Simulation summary

Task: estimate the OFR2 result for the (001) face of Pd$_{3}$AuSn [C2/c] (4.6 Å thick).
Answer: work function Φ 4.90 eV

Q: What does DFT (r2SCAN) give for the (110) surface of SrCa2Ga [P4/mmm] (5.3 Å film)?
A: The work function Φ is 2.74 eV.

Task: estimate the DFT (r2SCAN) result for the (001) face of YRu$_{4}$P$_{2}$ [P4$_{2}$/mnm] (9.4 Å thick).
Answer: work function Φ 4.22 eV

Task: estimate the SOGGA result for a thin film exposing the (001) face of MgTaGe (around 14 Å in thickness, indices relative to the ordered structure's axes, outermost Mg exchanged for Al).
Answer: work function Φ 4.46 eV

Q: What does DFT (r2SCAN) give for the (11$\bar{2}$0) face of Sc$_{2}$BiTe [R$\bar{3}$m] (4.2 Å thick)?
A: The work function Φ is 3.59 eV.

Q: What does HSEsol give for the (001) face of RuGa$_{2}$ [Fddd] (13.0 Å thick) (remark: doubtful)?
A: The work function Φ is 4.36 eV.

Task: estimate the optPBE-vdW result for a thin film exposing the (100) face of Ba$_{3}$AuAg$_{3}$ (~11 Å thick, indexed on the ordered crystal's axes).
Answer: work function Φ 2.69 eV

Task: estimate the DFT (PBEsol) result for the (010) face of MnFe$_{3}$Co [Cm] (3.9 Å thick).
Answer: work function Φ 4.89 eV

Q: What does DFT (r2SCAN) give for the (100) surface of ZnAl [P4/nmm] (9.8 Å film) (remark: doubtful)?
A: The work function Φ is 4.17 eV.

Q: What does DFT (r2SCAN) give for the (11$\bar{2}$0) face of ScZrN$_{2}$ [R$\bar{3}$m] (9.6 Å thick)?
A: The work function Φ is 2.38 eV.

Task: estimate the DFT (PBEsol) result for the (100) face of Y$_{3}$CuO [Cmcm] (5.3 Å thick).
Answer: work function Φ 2.87 eV

Task: estimate the hybrid DFT (HSE06) result for the (11$\bar{2}$0) face of Ni$_{2}$AuSn$_{2}$ [P3m1] (4.3 Å thick).
Answer: work function Φ 4.60 eV

Task: estimate the DFT (PBEsol) result for the (110) face of V$_{2}$Ru$_{2}$Ga [Cmcm] (8.9 Å thick).
Answer: work function Φ 3.90 eV

Task: estimate the mTASK result for the (100) surface of Y2Sc2CSn2 [I4/mmm] (11.2 Å film).
Answer: work function Φ 2.75 eV

Q: What does DFT (r2SCAN) give for the (100) face of La$_{2}$Cu$_{2}$O$_{5}$ [C2/m] (18.3 Å thick) (remark: doubtful)?
A: The work function Φ is 4.44 eV.

Q: What does r2SCAN+rVV10 give for the (101) face of MgTi [P4/nmm] (16.4 Å thick)?
A: The work function Φ is 3.68 eV.

Task: estimate the hybrid DFT (HSE06) result for the (100) face of Sr$_{2}$Pt$_{4}$Si$_{3}$ [I$\bar{4}$m2] (4.1 Å thick).
Answer: work function Φ 3.64 eV

Q: What does r2SCAN+SOC give for the (110) face of Ti$_{2}$MoCu [P4/mmm] (4.5 Å thick)?
A: The work function Φ is 4.29 eV.

Q: What does DFT (PBEsol) give for the (110) face of CrNiN$_{2}$ [I$\bar{4}$2d] (9.1 Å thick)?
A: The work function Φ is 5.16 eV.

Q: What does r2SCAN+SOC give for the (110) face of PtCu$_{4}$ [I4/mmm] (7.7 Å thick)?
A: The work function Φ is 4.93 eV.

Q: What does HISS give for a thin film exposing the (10$\bar{1}$0) face of MoVC$_{2}$ (approx. thickness 10 Å, Si instead of the outermost C)?
A: The work function Φ is 5.05 eV.

Task: estimate the DFT (r2SCAN) result for the (110) surface of TiNb [Pm-3m] (4.6 Å film).
Answer: work function Φ 4.42 eV

Q: What does hybrid DFT (HSE06) give for the (100) face of ScHf$_{2}$Si$_{2}$ [P4/mbm] (3.5 Å thick)?
A: The work function Φ is 3.49 eV.

Q: What does hybrid DFT (HSE06) give for the (010) surface of Ti5WGe2Si2 [Cmmm] (8.7 Å film)?
A: The work function Φ is 3.85 eV.

Task: estimate the BLYP result for the (11$\bar{2}$0) face of Ba$_{6}$NiCu [P$\bar{3}$1c] (7.6 Å thick).
Answer: work function Φ 0.56 eV

Q: What does HSE12s give for the (001) face of Pd$_{4}$Ag$_{5}$ [I4/mmm] (4.0 Å thick) (remark: doubtful: the k-mesh, or the interpolation on it, may be too coarse)?
A: The work function Φ is 4.47 eV.

Q: What does DFT (PBEsol) give for a (111) film of CoPt3 (about 11 Å thick, with Zn for the outermost Co)?
A: The work function Φ is 5.38 eV.

Task: estimate the r2SCAN+SOC result for the (0001) surface of Sc2Pd2Sn [R-3m] (14.7 Å film).
Answer: work function Φ 3.02 eV

Q: What does DFT (PBEsol) give for the (001) face of LaNiCu$_{2}$ [P$\bar{1}$] (12.0 Å thick)?
A: The work function Φ is 4.23 eV.

Q: What does WC give for the (110) face of ZrTi$_{2}$Nb$_{6}$ [C2/m] (8.3 Å thick)?
A: The work function Φ is 3.40 eV.

Q: What does AM05 give for a thin film exposing the (101) face of Cu$_{2}$Al$_{5}$ (approx. thickness 8 Å, Co instead of the outermost Cu)?
A: The work function Φ is 4.00 eV.

Q: What does hybrid DFT (HSE06) give for the (110) face of NiCuZnAl [P4mm] (8.2 Å thick) (remark: doubtful)?
A: The work function Φ is 4.71 eV.